First-principles data

crystal	symmetry	system	theory	remark	result
MgPb2I6	C2/m	-3% uniaxial strain along [010]	rVV10	-	strain-induced change in total energy 2.859 meV per atom; uniaxial stress (tension positive) -0.791 GPa
Cd3Hg3Se5Te	P3m1	-1% biaxial strain in the (10-10) plane	DFT (LDA)	-	strain-induced change in total energy 1.132 meV per atom; average in-plane normal stress (+ tensile, − compressive) -0.664 GPa
InCrO2	R-3m	+1.5% biaxial strain in the (11-20) plane, other dimensions held	MACE-MPA-0 (machine-learned potential)	-	strain-induced change in total energy 5.987 meV per atom; average in-plane normal stress (+ tensile, − compressive) 4.462 GPa
PbTiO3	P21/m	+3% biaxial strain in the (100) plane, other dimensions held	DFT-PBEsol	-	strain-induced change in total energy 10.05 meV per atom; average in-plane normal stress (+ tensile, − compressive) 3.350 GPa
Cu2SiS3	Cmc2_1	-3% biaxial strain in the (001) plane	DFT-r2SCAN	-	strain-induced change in total energy 18.34 meV per atom; average in-plane normal stress (+ tensile, − compressive) -5.777 GPa
ZrMo2O8 (zirconium(IV) molybdate)	Pmn2_1	-1.6% biaxial strain in the (001) plane	DFT-PBEsol	-	strain-induced change in total energy 3.384 meV per atom; average in-plane normal stress (+ tensile, − compressive) -1.910 GPa
Li2Ga	Cmcm	+2% uniaxial strain along [010], other dimensions held	PET-MAD-S 1.6 (machine-learned potential)	-	strain-induced change in total energy 0.853 meV per atom; uniaxial stress (tension positive) 0.855 GPa
delafossite silver aluminum oxide	R-3m	-1.5% uniaxial strain along [1-100]	DFT-PBEsol	-	strain-induced change in total energy 2.303 meV per atom; uniaxial stress (tension positive) -4.222 GPa
BaCu2GeS3Se	P1	+1% biaxial strain in the (100) plane	DFT-r2SCAN	-	strain-induced change in total energy 1.194 meV per atom; average in-plane normal stress (+ tensile, − compressive) 0.825 GPa
CsO	Cmce	+0.75% uniaxial strain along [010]	DFT-r2SCAN	-	strain-induced change in total energy 0.140 meV per atom; uniaxial stress (tension positive) 0.229 GPa
ordered Mg0.5Zn0.5O	I4_1/amd	-2.4% uniaxial strain along [001], other dimensions held	PET-MAD-S 1.6 (machine-learned potential)	-	strain-induced change in total energy 4.740 meV per atom; uniaxial stress (tension positive) -7.004 GPa
InSiTe3	P-31m	-2.4% uniaxial strain along [1-100], other dimensions held	r²SCAN+D3(BJ)	-	strain-induced change in total energy 4.900 meV per atom; uniaxial stress (tension positive) -2.160 GPa
stannite-type CZGSe	-	+3.6% shear strain between [001] and [100]	DFT-r2SCAN	-	strain-induced change in total energy 3.680 meV per atom; shear stress 1.506 GPa
ScMoN3	Ama2	+4.5% biaxial strain in the (100) plane, other dimensions held	DFT-r2SCAN	-	strain-induced change in total energy 39.79 meV per atom; average in-plane normal stress (+ tensile, − compressive) 9.259 GPa
MgCd3S2Se2	R3m	-2% biaxial strain in the (0001) plane	DFT-r2SCAN	-	strain-induced change in total energy 7.361 meV per atom; average in-plane normal stress (+ tensile, − compressive) -2.882 GPa
MgMnPt2	Pmmm	+2.25% uniaxial strain along [110]	DFT-r2SCAN	doubtful	strain-induced change in total energy 3.208 meV per atom